[DD-PBE0 on HSE06 geometries] wurtzite GaN in P63mc, As on N's site next to a vacancy of Ga, charge -2, spin 1/2, about Cs symmetry, nucleus: Ga with 4 N at 1.87 to 1.97 Å, 3.38 Å from the atom with the most spin, mean of 2 alike: nuclear quadrupole coupling constant (NQCC) of gallium-69 = -25.1 MHz, Voronoi spin population of the atom = -0.001 electrons